Calculated properties

Calculations on rutile TiO2 with 2 Sc for Ti and 1 O vacancy in 8 formula units (lowest arrangement found, (101) film clamped to the lattice of IrO2, space group P1, the ideal rutile cell's axes, single domain at 0 K and fixed strain) with LDA (remark: the same calculation in r2SCAN+rVV10 missed its lab check; undoped rutile TiO2 comes out much too soft) yield a lowest principal static permittivity of 24.2, a middle principal static permittivity of 38.5 and a highest principal static permittivity of 48.6. With BEEF-vdW + harmonic transition-state theory on rescaled rev-vdW-DF2 geometries and vibrations, we obtain for outward diffusion of N at the Al/Sc-terminated Al3Sc(111) surface (1.1 N atoms/nm², from its most stable site up to 2.15 Å deep to that on the surface) (remark: not checked against measurements) a log10 of the rate constant in s⁻¹ (200 °C) of 8.8, a log10 of the rate constant in s⁻¹ (300 °C) of 9.5 and a log10 of the rate constant in s⁻¹ (400 °C) of 10.0. Calculations on the reaction Ru(acac)2(CO)2* → Ru(CH3C(O)CC(CH3)O)(acac)(CO)2* + H* on Ru/Si-terminated CsCl-type RuSi(110) (acac: acetylacetonate) with harmonic transition-state theory on optB88-vdW//rev-vdW-DF2 (remark: the same calculation in rev-vdW-DF2 missed its lab check on barriers) yield a log10 of the forward rate constant in s⁻¹ (200 °C) of 2.2, a log10 of the forward rate constant in s⁻¹ (300 °C) of 3.9, a log10 of the forward rate constant in s⁻¹ (400 °C) of 5.1, a log10 of the backward rate constant in s⁻¹ (300 °C, per site at unit coverages) of -4.6 and a log10 of the reaction probability per collision from the gas (300 °C) of -7.8. With CCSD(T) with measured sublimation enthalpies, we obtain for the reaction Ru(PF3)5(g) + 15 HCOOH(g) → Ru(s) + 15 CO2(g) + 5 PH3(g) + 15 HF(g) a reaction enthalpy at 298 K of 7.10 eV. With PBE0-D3(BJ)/SMD//B3LYP-D4 with 12 explicit outer waters, we obtain for [TiO(OH)$_4$]²⁻(aq) + C$_2$H$_5$NO$_2$(aq) ⇌ [TiO(C$_2$H$_4$NO$_2$)(OH)$_3$(H$_2$O)]²⁻(aq) (ligand, in any protonation state: glycinate) (remark: not checked against measurements, and ωB97M-V/SMD's mean absolute error on binding constants is 1.8 log units) a log10 of the equilibrium constant at 25 °C of -0.4. With ωB97M-V//ωB97X-D3(BJ), we obtain for the gas-phase dissociative electron attachment e⁻ + AlMe2(OSiMe3) → AlMe2⁻ + OSiMe3 (remark: not checked against measurements) a thermochemical threshold energy at 0 K of 5.00 eV. With transition-state theory on RPBE with r2SCAN+rVV10's prefactor, we obtain for a single Cu adatom at an Zn-substituted close-packed step of Cu(100), with every second edge atom replaced by Zn (remark: the same calculation in r2SCAN+rVV10 missed its lab check on barriers; the added element's arrangement is assumed) a rate per path of descending the step by a hop (25 °C) of 45 s⁻¹, a rate per path of descending the step by a hop (100 °C) of 7200 s⁻¹, a rate per path of descending the step by a hop (250 °C) of 2.3e+06 s⁻¹ and a rate per path of descending the step by a hop (400 °C) of 5.6e+07 s⁻¹. Calculations on the aqueous cleavage of the Y-O bond of Y(OH)2(H2O)-OY(OH)2(H2O) (a cluster model of Y2O3) by H2O2 (keeping its O-O bond) (3 further explicit waters, etchant at 1 mol/L, a path on which the metal first binds the new group) with ωB97M-V/C-PCM//B3LYP-D4 (remark: this method missed its lab check; includes the metal's uptake of water; the metal may hold too few waters; forms with a further bridge, which can be much lower, were left out) yield a Gibbs energy of the product complex relative to the separated reactants (25 °C) of -65.9 kJ/mol. With scalar-relativistic PBE0, we obtain for an isolated pair of neutral Cr and In atoms (lowest electronic state found, head-on collision, by centre-of-mass energy) (remark: not checked against measurements) a distance of closest approach (at 1000 eV) of 0.608 Å and a distance of closest approach (at 3000 eV) of 0.427 Å. With CCSD(T)//ωB97X-D3(BJ), we obtain for the TaH$_2$ + Cl⁻ channel of DEA to gaseous TaH$_2$Cl (remark: not checked against measurements; a ground state's spin is unsure) a thermochemical threshold energy at 0 K of 1.73 eV. With RPBE//rev-vdW-DF2, we obtain for the Ir(CH$_2$CHCH$_2$)(CO)$_3$ + H → Ir(CO)$_3$ + CH$_3$CHCH$_2$ reaction with all species adsorbed on Al/Ir-terminated IrAl(110) (remark: only an estimate, as no saddle converged) an activation barrier from the separately adsorbed reactants of 0.64 eV. Calculations on one H2 molecule on free-standing monolayer h-BN with a four-atom hole (one N and its three neighbours) whose 6 rim atoms each carry one H (at the transition state for passing through) with r2SCAN+rVV10 yield a widening of the opening (mean in-plane move of the nearest atoms away from the guest) of 0.04 Å, a largest displacement of an atom of the sheet of 0.14 Å, a deformation energy of the sheet of 0.04 eV and a net spin moment of 0.00 μB. Calculations on a defect pair of the nitrogen vacancy and silicon-site phosphorus in beta-Si$_3$N$_4$ (space group P6$_3$/m) (charge +2, on the N site with 3 Si at 1.73 to 1.74 Å, atom: Si with 3 N at 1.70 to 1.73 Å, 1.8 Å from the defect) with r2SCAN ΔSCF (remark: such values missed their lab check; the frozen core may make Si's shifts 10 to 20% too large; less sure, as charge may have moved towards the hole) yield a core-level Si 2p binding-energy shift (relative to the perfect crystal) of 0.93 eV and a final-state (screening) part of the Si 2p shift (relative to the perfect crystal) of -0.63 eV. With r2SCAN+rVV10, we obtain for initially bare Si0.5Ge0.5(100), with buckled dimers (p(2×2)), after adsorbing 1.6 HF per nm² (1.23 nm² cell) (remark: one random arrangement of the alloy) a number of broken back bonds in the cell of 0.0. With HISS, we obtain for an N dangling-bond defect (two Si back bonds) near the nitrogen-incorporated SiO$_2$/Si(110) interface (0.2 Å into the Si from interface 2, Fermi level at the VBM of Si, against H2 molecules) (remark: one site in one model; not checked against measurements) a formation energy from the H-passivated site (charge -1) of 2.91 eV. Calculations on an O atom (bonded to 2 Ga at 1.83 to 1.91 Å and 1 Zn at 2.08 Å; 1.0 Å into the amorphous InGaZnO4 from the interface) in a stack of all-amorphous Al$_2$O$_3$-on-InGaZnO$_4$ stack with HSE06 (remark: one small model of the interface) yield an intrinsic-atomic-orbital (IAO) charge of O (ground state) of -0.89 e. Calculations on AlTiN$_2$ (space group I4$_1$/amd) (an ordered alloy) with r2SCAN yield a bulk modulus of 278 GPa. Calculations on the reaction Ti(N(CH3)2)2Cp(NH)* + H* → Ti(N(CH3)2)Cp(NH)* + HN(CH3)2* on N/Ti-terminated TiN(100) with harmonic transition-state theory on r2SCAN+rVV10//rev-vdW-DF2 (remark: the same calculation in rev-vdW-DF2 missed its lab check on barriers) yield a log10 of the forward rate constant in s⁻¹ (200 °C, per site at unit coverages) of -1.2, a log10 of the forward rate constant in s⁻¹ (300 °C, per site at unit coverages) of 1.2, a log10 of the forward rate constant in s⁻¹ (400 °C, per site at unit coverages) of 2.8 and a log10 of the backward rate constant in s⁻¹ (300 °C, per site at unit coverages) of -7.4. Calculations on an O atom (neighbours Ga at 1.82 Å (which has 4 O), Zn at 1.89 Å (4 O), Zn at 1.92 Å (4 O); 3.0 Å from the defect) at an O vacancy (charge +1; the missing O was bonded to 1 Ga and 2 Zn; nearest metals Zn at 1.8 Å, Ga at 1.8 Å, Ga at 2.8 Å, Zn at 2.9 Å and Zn at 3.4 Å) in non-crystalline In–Ga–Zn oxide with [In]:[Ga]:[Zn] = 1:3:6 with r2SCAN (remark: not checked against measurements; a learned potential made the glass; it may ionize in a larger cell; this form is never the stable one in HSE06) yield an isotropic ¹⁷O hyperfine coupling of -26.0 MHz, a principal ¹⁷O hyperfine value (smallest in size) of -18.4 MHz, a principal ¹⁷O hyperfine value (middle in size) of -18.5 MHz and a principal ¹⁷O hyperfine value (largest in size) of -41.1 MHz. With r2SCAN, we obtain for a defect pair of the gallium vacancy and gallium-site silicon in ZnGaInO$_4$ (space group P2/m) (Ga and Zn ordered in rows, charge -2, C1 symmetry, atom: the defect's Si, with 4 O as neighbours) a single-atom (Einstein) wavenumber (stiffest axis, with all other atoms held) of 706 cm-1, a single-atom (Einstein) wavenumber (middle axis, with all other atoms held) of 614 cm-1 and a single-atom (Einstein) wavenumber (softest axis, with all other atoms held) of 541 cm-1. With HISS, we obtain for complex of one oxygen vacancy and 2 fluorine atoms near the a-HfO$_2$/a-InGaZnO$_4$ interface (0.8 Å into the amorphous InGaZnO4 from interface 1) (remark: one site in one model; shallow levels aren't counted; includes a wider rearrangement of the stack) a stable charge across the gap of amorphous InGaZnO4 of 0.00 e. With r2SCAN+rVV10, we obtain for the reaction Mg(hfac)2* → Mg vacancy + Mg(hfac)2(g) at a top Mg atom (originally bonded to 5 F) on MgF$_2$(110) (1.58 nm² cell) (remark: not checked against measurements; a state may be metastable) a desorption energy of the etch product of 4.53 eV. With HSE06 band edges on the r2SCAN+rVV10 line-up, we obtain for a shorted capacitor of polar (Pca21) ZrO2 (111) between Mo-ended MoN(0001) electrodes (6 cation planes thick, NiAs-type MoN strained to fit the film, abrupt single-domain model, polarization counted from cubic fluorite) (remark: this method missed its lab check; the film became distorted at an interface) an electron barrier (interface that the polarization points away from) of 1.67 eV, an electron barrier (interface that the polarization points toward) of 1.46 eV, a hole barrier (interface that the polarization points away from) of 3.86 eV and a hole barrier (interface that the polarization points toward) of 4.07 eV. With ωB97M-V//ωB97X-D3(BJ), we obtain for the unimolecular decomposition of gaseous Fe(CO)⁻ to CO and the atomic anion Fe⁻ (remark: not checked against measurements; unsure, as CCSD(T) disagrees; spin-contaminated) a dissociation energy at 0 K of 0.76 eV. Calculations on the ion-pair process e⁻ + Mo(CO)(N$_2$) → [Mo(CO)]⁻ + [N$_2$]⁺ + e⁻ (gas phase) with B2GP-PLYP-D3(BJ)//ωB97X-D3(BJ) (remark: not checked against measurements; a ground state's spin is unsure) yield a thermochemical threshold energy at 0 K of 15.63 eV. Calculations on the tantalum interstitial in cubic BAs (space group F-43m) with r2SCAN yield a Bader charge of the Ta atom (defect charge +2) of 1.23 e, a Bader charge of the Ta atom (defect charge +1) of 1.16 e, a Bader charge of the Ta atom (defect charge 0) of 1.06 e and a Bader charge of the Ta atom (defect charge -1) of 1.01 e. With HSE06, we obtain for oxygen vacancy in amorphous gallium–zinc oxide (Ga:Zn atomic ratio 1:5) (mean over 4 sites with 2 Ga + 1 Zn around the O site, Fermi level at the conduction band minimum, against ½O2) (remark: a learned potential made the glass; not checked against measurements) a formation energy (charge 0) of 3.56 eV. With a collision-limit estimate on ωB97M(2)//PBE0-D3(BJ), we obtain for the gas-phase reaction Zn(hfac)2 → Zn(hfac) + hfac (hfac: hexafluoroacetylacetonato) (remark: not checked against measurements) a log10 of an upper bound on the high-pressure rate constant in s⁻¹ (200 °C) of -26.8, a log10 of an upper bound on the high-pressure rate constant in s⁻¹ (300 °C) of -18.3 and a log10 of an upper bound on the high-pressure rate constant in s⁻¹ (400 °C) of -12.3. With CCSD(T)//ωB97X-D3(BJ), we obtain for dissociative electron ionisation of an isolated ScO(OH) molecule giving neutral Sc(OH), O⁺ and 2 outgoing electrons (remark: not checked against measurements) a thermochemical threshold energy at 0 K of 20.05 eV. Calculations on the reaction TaCp(CO)* → Ta(CO)* + (Cp)* on N-terminated ε-TaN(10-11) with harmonic transition-state theory on optB88-vdW//rev-vdW-DF2 (remark: the same calculation in rev-vdW-DF2 missed its lab check on barriers; no saddle, and the path may rise further) yield a log10 of the forward rate constant in s⁻¹ (200 °C) of -2.8, a log10 of the forward rate constant in s⁻¹ (300 °C) of -0.2, a log10 of the forward rate constant in s⁻¹ (400 °C) of 1.7 and a log10 of the backward rate constant in s⁻¹ (300 °C, per site at unit coverages) of 11.9. With r2SCAN+rVV10, we obtain for Mo(CO)6 adsorbed on a full inhibitor layer of methanesulfonic acid (bound by MeSO3H → CH3SO3* + ½ H2; 6.1 per nm²) on bare W(110) (1.48 nm² cell) a shortest distance from the molecule's O to an inhibitor's H of 2.61 Å, a height of the precursor's Mo above the undisturbed layer's top heavy atom of 3.9 Å and a net Bader charge of the adsorbed molecule of -0.06 e. With r2SCAN+rVV10, we obtain for a (100)-cut slab of B1-MgO (Fm-3m) with 8 cationic layers and vacuum on both sides (in-plane lattice relaxed, with areas as cut, bare) (remark: not checked against measurements) a mean cation Bader charge in cation layer 1 (counted from the surface, mean of both faces) of 1.68 e, a mean cation Bader charge in cation layer 2 (counted from the surface, mean of both faces) of 1.66 e, a mean cation Bader charge in cation layer 3 (counted from the surface, mean of both faces) of 1.67 e and a mean cation Bader charge in cation layer 4 (counted from the surface, mean of both faces) of 1.67 e.